First-principles data

TiN(111) slab capped by a complete layer of NH in place of the next N plane, Cl atom (in ClF, which has no bond to the surface; bonded to F; accepting 2 H bonds from N) of reacted ClF3 (split into ClF2 (on Ti) and F (on Ti)), coverage 1.08 per nm² by r²SCAN on r²SCAN+rVV10 geometries (remark: an idealized termination; other products may be lower; a charge-transfer final state, so the main line may lie higher) → net Bader charge of the core-ionized chlorine atom, core-hole charge included 0.36 e, Bader electrons gained by the adsorbate upon core-hole creation (overestimates the charge transfer) 1.02
C-type (bixbyite) In$_{2}$O$_{3}$(111) without adsorbates, Cl atom (bonded to O of the surface) of reacted Cl2 (split into Cl (on O) and Cl (on In)), coverage 0.56 per nm² by r²SCAN on r²SCAN+rVV10 geometries (remark: other products may be lower) → Q$_{Bader}$ of Cl (ground state) 0.18 e
ZrO$_{2}$($\bar{1}$11) (monoclinic, hydroxylated, bridging OH at 4.5 nm⁻²), Cl atom (in Cl2Hf; bonded to Hf, and to Zr of the surface) of the adsorbed product of the step O-H* + O-HfCl3* → (O)2HfCl2* + HCl (earlier: HfCl4 binds at O-H and loses Cl as HCl), coverage 0.75 per nm² by r²SCAN on r²SCAN+rVV10 geometries (remark: the product may have lower forms) → Q$_{Bader}$ of Cl (ground state) -0.70 e, net Bader charge of the core-ionized chlorine atom, core-hole charge included 0.04 e, Bader electrons gained by the adsorbate upon core-hole creation (overestimates the charge transfer) 0.23
clean Al(111) surface, Cl atom (bonded to Al of the surface) of the adsorbed product of the step SiCl4 → SiCl3* + Cl*, coverage 0.91 per nm² by r²SCAN on r²SCAN+rVV10 geometries (remark: the product may have lower forms) → Q$_{Bader}$ of Cl (ground state) -0.82 e, net Bader charge of the core-ionized chlorine atom, core-hole charge included -0.09 e, Bader electrons gained by the adsorbate upon core-hole creation (overestimates the charge transfer) 0.35
bare W(110), Cl atom (bonded to Si; one of 2 alike) of intact adsorbed Si2Cl6, coverage 0.88 per nm² by r²SCAN on r²SCAN+rVV10 geometries (remark: at best metastable, as a reacted form is lower) → Q$_{Bader}$ of Cl (ground state) -0.72 e
adsorbate-free 4H-SiC(11$\bar{2}$0) surface, Cl atom (in BCl2; bonded to B) of reacted BCl3 (split into BCl2 (on C and Si) and Cl (on Si)), coverage 0.93 per nm² by r²SCAN on r²SCAN+rVV10 geometries (remark: other products may be lower; less sure, as electrons probably drifted into a level that the hole pulls down) → net Bader charge of the core-ionized chlorine atom, core-hole charge included 0.00 e, Bader electrons gained by the adsorbate upon core-hole creation (overestimates the charge transfer) 0.36
clean Co(0001) surface, Cl atom (in Cl3Ti; bonded to Ti, and to Co of the surface; one of 3 alike) of the adsorbed product of the step TiCl4 → TiCl3* + Cl*, coverage 1.19 per nm² by r²SCAN on r²SCAN+rVV10 geometries (remark: the product may have lower forms) → Q$_{Bader}$ of Cl (ground state) -0.60 e, net Bader charge of the core-ionized chlorine atom, core-hole charge included -0.03 e, Bader electrons gained by the adsorbate upon core-hole creation (overestimates the charge transfer) 0.64, spread of initial-state Cl 2p3/2 binding-energy shifts over like sites (maximum minus minimum) 0.12 eV
α-cristobalite SiO$_{2}$(101) slab with single (Q3) silanols at a coverage of 4.9 nm⁻², Cl atom (in Cl2HOV; bonded to V; one of 2 alike) of the adsorbed product of the step O-VCl3* + H2O + H2O → O-VCl2(OH)* + HCl + H2O (earlier: VCl4 binds at O-H and loses Cl as HCl), coverage 0.61 per nm² by r²SCAN on r²SCAN+rVV10 geometries (remark: the product may have lower forms) → Q$_{Bader}$ of Cl (ground state) -0.51 e, net Bader charge of the core-ionized chlorine atom, core-hole charge included 0.11 e, Bader electrons gained by the adsorbate upon core-hole creation (overestimates the charge transfer) 0.23, spread of initial-state Cl 2p3/2 binding-energy shifts over like sites (maximum minus minimum) 0.16 eV
clean p(2×2)-reconstructed Si$_{0.5}$Ge$_{0.5}$(100) surface with asymmetric dimers, Cl atom (in Cl5Si2; bonded to Si; Cl-Si 2.07 Å; one of 4 alike) of reacted Si2Cl6 (split into Cl5Si2 (on Ge) and Cl (on Si)), coverage 0.82 per nm² by r²SCAN on r²SCAN+rVV10 geometries (remark: one random arrangement of the alloy; other products may be lower) → Q$_{Bader}$ of Cl (ground state) -0.75 e, net Bader charge of the core-ionized chlorine atom, core-hole charge included -0.04 e, Bader electrons gained by the adsorbate upon core-hole creation (overestimates the charge transfer) 0.30, spread of initial-state Cl 2p3/2 binding-energy shifts over like sites (maximum minus minimum) 0.20 eV
amorphous HfO2 with 6.7 OH per nm², Cl atom (in Cl5W; bonded to W; Cl-W 2.27 Å; one of 3 alike) of reacted WCl6 (split into Cl5W (on Hf and O) and Cl (on Hf)), coverage 0.84 per nm² by r²SCAN on r²SCAN+rVV10 geometries (remark: one small patch, and a learned potential made the glass; other products may be lower; less sure, as electrons probably drifted into a level that the hole pulls down) → net Bader charge of the core-ionized chlorine atom, core-hole charge included 0.12 e, Bader electrons gained by the adsorbate upon core-hole creation (overestimates the charge transfer) 0.18
OH/H-terminated Ge(100)-(2×1) (one of each per dimer, all OH on the same side of the dimer row), Cl atom (bonded to Ge of the surface; accepting an H bond from O) of reacted Cl2 (split into Cl (on Ge) and Cl (with no bond to the surface)), coverage 0.78 per nm² by r²SCAN on r²SCAN+rVV10 geometries (remark: other products may be lower) → Q$_{Bader}$ of Cl (ground state) -0.57 e, net Bader charge of the core-ionized chlorine atom, core-hole charge included 0.06 e, Bader electrons gained by the adsorbate upon core-hole creation (overestimates the charge transfer) 0.35
2H-MoS$_{2}$ [No. 194], Cl atom occupying a S lattice site adjacent to a Mo vacancy, 2H polytype, at the measured lattice, charge -3, atom: Cl with 2 Mo at 2.45 to 2.46 Å and 5 S at 3.08 to 3.17 Å, part of the defect by r2SCAN → QTAIM atomic charge of Cl in the ground state -0.51 e
bare NiSi(010), in the setting Pnma, whose b is the shortest axis, Cl atom (bonded to Si) of intact adsorbed SiMe2Cl2, coverage 0.89 per nm² by r²SCAN on r²SCAN+rVV10 geometries (remark: the thin slab distorts; the surface is metastable, as it has a lower form; at best metastable, as a reacted form is lower) → Q$_{Bader}$ of Cl (ground state) -0.76 e, net Bader charge of the core-ionized chlorine atom, core-hole charge included -0.07 e, Bader electrons gained by the adsorbate upon core-hole creation (overestimates the charge transfer) 0.32
bare anatase TiO2(101), Cl atom (bonded to Zr) of intact adsorbed ZrCl4, coverage 0.86 per nm² by r²SCAN on r²SCAN+rVV10 geometries → Q$_{Bader}$ of Cl (ground state) -0.58 e, net Bader charge of the core-ionized chlorine atom, core-hole charge included 0.10 e, Bader electrons gained by the adsorbate upon core-hole creation (overestimates the charge transfer) 0.29
bare AlN(10-10), Cl atom (bonded to Ta, and to Al of the surface; one of 4 alike) of intact adsorbed TaCl5, coverage 1.08 per nm² by r²SCAN on r²SCAN+rVV10 geometries (remark: partly dissociated, with a bond stretched by over 18%; at best metastable, as a reacted form is lower) → Q$_{Bader}$ of Cl (ground state) -0.72 e, net Bader charge of the core-ionized chlorine atom, core-hole charge included -0.03 e, Bader electrons gained by the adsorbate upon core-hole creation (overestimates the charge transfer) 0.22, spread of initial-state Cl 2p3/2 binding-energy shifts over like sites (maximum minus minimum) 0.08 eV
clean wz-ZnO(10$\bar{1}$0) surface, Cl atom (in Cl2Ti; bonded to Ti, and to Zn of the surface) of the adsorbed product of the step TiCl3* → TiCl2* + Cl* (earlier: TiCl4 dissociates at its bond to Cl), coverage 0.75 per nm² by r²SCAN on r²SCAN+rVV10 geometries (remark: the product may have lower forms) → Q$_{Bader}$ of Cl (ground state) -0.62 e, net Bader charge of the core-ionized chlorine atom, core-hole charge included 0.05 e, Bader electrons gained by the adsorbate upon core-hole creation (overestimates the charge transfer) 0.33